[PBEsol] SnSiO4 (Cmmm), F substituting for O (next to 1 Si), under +0.8% of biaxial strain in the (001) plane ({001} on the underlying tetragonal axes), 25% F: lattice constant a = 6.329 Å, lattice constant b = 6.487 Å, lattice constant c = 2.977 Å, mean distance from the doped site to its nearest neighbour = 1.685 Å, change in volume per atom = 1.249 %
[PBE] N3Nb2Ta (P-6m2, hexagonal): density of states within about 0.4 eV of the Fermi level = 0.106 states/eV per atom
[PBEsol+D3] sinoite (disilicon dinitride oxide), (010) face, thickness t = 5.5 Å: ionization potential = 6.42 eV
[PBE] Pb2Be2MgS5 (C2/m), (100) surface, 6.4 Å film: surface energy = 0.09 J/m²
[optB88-vdW] MoS2Se2W (P-6m2, hexagonal), neutral missing S atom, 24-atom cell, chemical potentials of the pure elements (remark: doubtful: it includes the strain energy of another functional's geometry): defect formation energy = 3.49 eV
[PBE] gallium antimonide-I: energy of formation = -0.16 eV per atom [measured: formation enthalpy = -41.8 kJ/mol (298 K)]
[PBEsol] Al6PSb5 (Pm, monoclinic): energy of formation = -0.15 eV per atom
[SevenNet-l3i5 (machine-learned potential)] CHfN2Zr2 (I4mm, tetragonal): elastic constant C44 = 118.8 GPa